Simulation summary

| compound | space group | system | method | remark | substitutional energy [eV] |
|---|---|---|---|---|---|
| MgYGe | I4/mmm, No. 139 | Al_{Ge}, 1 in 10 | DFT-LDA | doubtful: it includes the strain energy of another functional's geometry | 1.4 |
| HgGa4Sb4Se | R3m, No. 160 | Al_{Ga} (site 4 of 4), 1 in 16 | DFT (PBEsol) | - | 0.0 |
| Y2GeMoO8 | I-4, No. 82 | Si_{Ge}, 1 in 4 | r²SCAN+D3(BJ) | - | -3.2 |
| NaMoO2 | P-1, No. 2 | Ta_{Mo} (site 2 of 2), 1 in 8 | HSE06 hybrid DFT | - | -0.9 |
| Ca2LaAgF8 | I4/mmm, No. 139 | Y_{Ca}, 1 in 4 | MACE-MPA-0 (machine-learned potential) | - | 0.2 |
| TaNbSn4 | I4/mcm | As substituting for Sn, 1 in 16 | r2SCAN meta-GGA | - | -0.4 |
| Ag2Bi2O2SSe | P4mm, No. 99 | P_{Se}, 1 in 4 | BEEF-vdW | doubtful: it includes the strain energy of another functional's geometry | 1.7 |
| Al3PAs2 | Pm, No. 6 | C_{P} (site 1 of 2), 1 in 8 | DFT (PBEsol) | - | 2.4 |
| rock-salt ScSe | Fm-3m | C substituting for Se, 1 in 16 | SOGGA11 | - | 1.6 |
| Sc3AuIn2 | P4/mmm, No. 123 | Zn_{In}, 1 in 8 | PET-OMat-S (machine-learned potential) | - | 0.2 |
| Rh3Ni2CuAl6 | C2/m, No. 12 | Ru_{Rh} (site 1 of 2), 1 in 9 | HSE06 hybrid DFT | - | 0.5 |
| Ta3B2 | P4/mbm, No. 127 | Cl_{B}, 1 in 12 | vdW-DF3-opt1 | doubtful: it includes the strain energy of another functional's geometry | 3.5 |
| In3GaAl2As6 | Cm | Pb substituting for In (site 2 of 3), 1 in 9 | vdW-DF3-opt1 | doubtful: it includes the strain energy of another functional's geometry | 1.3 |
| KLi2SbSe4 | I-42m | Br substituting for Se, 1 in 16 | HSE06 hybrid DFT | doubtful: it includes the strain energy of another functional's geometry | -0.2 |
| Ba2Au4AgSi3 | C222, No. 21 | As_{Si} (5-fold site), 1 in 9 | r²SCAN+SOC | doubtful: it includes the strain energy of another functional's geometry | -0.7 |
| Ir2AuZn3 | P4/mmm | In substituting for Zn (next to 4 Au, 4 Ir and 6 Zn), 1 in 12 | r2SCAN meta-GGA | - | 0.4 |
| L12 Pd3Sn | Pm-3m, No. 221 | Ta_{Pd}, 1 in 24 | GAM | doubtful | 1.6 |
| anti-NiAs-type NbN | - | Ti_{Nb}, 1 in 18 | r²SCAN+rVV10 | - | -1.0 |
| C40 WSi2 | - | Pd_{Si}, 1 in 18 | HSE06 hybrid DFT | doubtful: it includes the strain energy of another functional's geometry | 0.3 |
| tavorite-type LiCoSO4F | - | Bi_{Co} (site 1 of 2), 1 in 4 | AM05 | doubtful: it includes the strain energy of another functional's geometry | -0.2 |
| Si11C | Pmm2, No. 25 | As_{Si} (site 5 of 7), 1 in 44 | DFT (PBEsol) | - | 0.0 |
| Zr2Ta2WC5 | Cm, No. 8 | Al_{Zr} (site 2 of 2), 1 in 6 | SevenNet-0 (machine-learned potential) | - | 2.5 |
| HfMoGe | P31m | W substituting for Hf, 1 in 9 | DFT (PBEsol) | - | 1.5 |
| Ge2As2Te5 | P-3m1, No. 164 | Sb_{Ge}, 1 in 8 | LAK | doubtful: it includes the strain energy of another functional's geometry | 0.3 |
| Zn2GeO4 | I4_1/amd, No. 141 | Bi_{Ge}, 1 in 4 | r2SCAN meta-GGA | - | 3.2 |
| Cr2InTe4 | I41/amd | Ni substituting for Cr, 1 in 8 | r2SCAN meta-GGA | - | 0.9 |
| M'-LuTaO4 | P2/c, No. 13 | Nb_{Lu}, 1 in 4 | r2SCAN meta-GGA | - | 4.8 |
| Fe5B2Si | I4/mcm, No. 140 | Be_{Si}, 1 in 4 | HSE06 hybrid DFT | doubtful: it includes the strain energy of another functional's geometry | 0.0 |
| Ba4PtPd2 | I-42d | Au substituting for Pt, 1 in 4 | r²SCAN+SOC | doubtful: it includes the strain energy of another functional's geometry | 0.1 |
| RhNi3Al4 | P4/mmm, No. 123 | Pt_{Rh}, 1 in 4 | r²SCAN+SOC | - | 0.4 |
| Nb6PtAl | Pm-3, No. 200 | Si_{Al}, 1 in 4 | r2SCAN meta-GGA | - | -0.5 |
| LaCo2BP | I4mm, No. 107 | K_{La}, 1 in 5 | HSE06 hybrid DFT | doubtful: it includes the strain energy of another functional's geometry | 2.9 |